formula, symmetry, theory, result
Pd3Ge, Cmcm, r2SCAN, stiffness coefficient c44 52.1 GPa; stiffness coefficient c55 53.8 GPa; stiffness coefficient c66 67.2 GPa
AgTiO(AsO4), C2/c, r2SCAN, stiffness coefficient c46 8.7 GPa
La3SnSi, Cmmm, r2SCAN, stiffness coefficient c44 37.4 GPa; stiffness coefficient c55 35.5 GPa; stiffness coefficient c66 26.6 GPa
Ba3LaInS6, R-3c, r2SCAN+rVV10, stiffness coefficient c11 86.7 GPa; stiffness coefficient c12 33.0 GPa; stiffness coefficient c13 30.5 GPa; stiffness coefficient c33 121 GPa; stiffness coefficient c44 29.3 GPa; stiffness coefficient c14 2.3 GPa
BaNiCu, P21/m, r2SCAN+rVV10, stiffness coefficient c11 92.7 GPa; stiffness coefficient c12 20.1 GPa; stiffness coefficient c13 5.3 GPa; stiffness coefficient c22 93.3 GPa; stiffness coefficient c23 5.2 GPa; stiffness coefficient c33 27.2 GPa
NiPdBi2, P-3m1, r2SCAN, stiffness coefficient c11 134 GPa; stiffness coefficient c12 79.2 GPa; stiffness coefficient c13 86.2 GPa; stiffness coefficient c33 131 GPa; stiffness coefficient c44 45.4 GPa; stiffness coefficient c14 8.8 GPa
Ca4RhGa, C2/c, r2SCAN, stiffness coefficient c11 69.9 GPa; stiffness coefficient c12 12.7 GPa; stiffness coefficient c13 14.7 GPa; stiffness coefficient c22 60.2 GPa; stiffness coefficient c23 20.2 GPa; stiffness coefficient c33 64.1 GPa
NbRhGe, Pnma, r2SCAN, stiffness coefficient c11 322 GPa; stiffness coefficient c12 177 GPa; stiffness coefficient c13 142 GPa; stiffness coefficient c22 304 GPa; stiffness coefficient c23 176 GPa; stiffness coefficient c33 380 GPa
PdAu3Al, C2/m, r2SCAN, stiffness coefficient c46 -6.0 GPa
dilithium cuprate (Li2CuO2), Immm, r2SCAN, stiffness coefficient c44 21.3 GPa; stiffness coefficient c55 72.7 GPa; stiffness coefficient c66 39.0 GPa
lithium tetrafluoroaurate (LiAuF4), C2/c, r2SCAN, stiffness coefficient c44 23.5 GPa; stiffness coefficient c55 27.5 GPa; stiffness coefficient c66 13.7 GPa; stiffness coefficient c15 -0.8 GPa; stiffness coefficient c25 7.3 GPa; stiffness coefficient c35 10.8 GPa
Ba2MgPt2Sn3, Cm, r2SCAN, stiffness coefficient c44 47.7 GPa; stiffness coefficient c55 22.8 GPa; stiffness coefficient c66 20.9 GPa; stiffness coefficient c15 -1.5 GPa; stiffness coefficient c25 4.4 GPa; stiffness coefficient c35 -0.8 GPa
Y2PdSi, Amm2, r2SCAN, stiffness coefficient c44 28.9 GPa; stiffness coefficient c55 58.6 GPa; stiffness coefficient c66 56.0 GPa
Bi3Ni18AsS16, I4/mmm, r2SCAN, stiffness coefficient c11 185 GPa; stiffness coefficient c12 115 GPa; stiffness coefficient c13 88.0 GPa; stiffness coefficient c33 195 GPa; stiffness coefficient c44 57.1 GPa; stiffness coefficient c66 61.8 GPa
Y3NiPt2, P21/m, r2SCAN, stiffness coefficient c46 1.4 GPa
Y(CN2)F, P21/m, r2SCAN, stiffness coefficient c44 51.5 GPa; stiffness coefficient c55 49.1 GPa; stiffness coefficient c66 46.0 GPa; stiffness coefficient c15 -55.1 GPa; stiffness coefficient c25 -9.1 GPa; stiffness coefficient c35 -39.4 GPa
Sr2ZnAsP, Cmc21, r2SCAN+rVV10, stiffness coefficient c11 113 GPa; stiffness coefficient c12 32.8 GPa; stiffness coefficient c13 31.2 GPa; stiffness coefficient c22 75.9 GPa; stiffness coefficient c23 36.9 GPa; stiffness coefficient c33 73.7 GPa
Ca3Ni2Si4, C2/m, r2SCAN, stiffness coefficient c46 -14.9 GPa
AgCoTeO6, Cc, r2SCAN+U, stiffness coefficient c11 290 GPa; stiffness coefficient c12 114 GPa; stiffness coefficient c13 70.4 GPa; stiffness coefficient c22 252 GPa; stiffness coefficient c23 56.0 GPa; stiffness coefficient c33 131 GPa
TmCo3B2, P6/mmm, r2SCAN, stiffness coefficient c11 415 GPa; stiffness coefficient c12 102 GPa; stiffness coefficient c13 143 GPa; stiffness coefficient c33 357 GPa; stiffness coefficient c44 151 GPa
Zr3Ni4Ge4, Immm, r2SCAN, stiffness coefficient c11 292 GPa; stiffness coefficient c12 118 GPa; stiffness coefficient c13 97.7 GPa; stiffness coefficient c22 269 GPa; stiffness coefficient c23 95.7 GPa; stiffness coefficient c33 318 GPa
Ag2ZnF6, P21/c, r2SCAN, stiffness coefficient c44 15.3 GPa; stiffness coefficient c55 21.9 GPa; stiffness coefficient c66 18.4 GPa; stiffness coefficient c15 -24.6 GPa; stiffness coefficient c25 -4.0 GPa; stiffness coefficient c35 -14.2 GPa
CaLaGe2, Amm2, r2SCAN, stiffness coefficient c44 34.3 GPa; stiffness coefficient c55 31.0 GPa; stiffness coefficient c66 57.6 GPa
Y6PtI10, P-1, r2SCAN+rVV10, stiffness coefficient c45 1.1 GPa; stiffness coefficient c46 -1.3 GPa; stiffness coefficient c56 -0.3 GPa